{"formula": "m-HfO2", "case": "C substituting for O, on O bonded to 3 Hf at 2.08 Å on average, magnetization 1 μB per cell at charge +3 and 0 μB per cell at charge +2", "xc": "HSE06", "remark": "it has rearranged away from the named sites; one charge is never the lowest (negative U); the spin is unsure", "generalized coordinate change ΔQ, charge states +3/+2 [amu^½ Å]": 2.37, "peak atomic displacement for the +3/+2 charge-state pair [Å]": 0.14}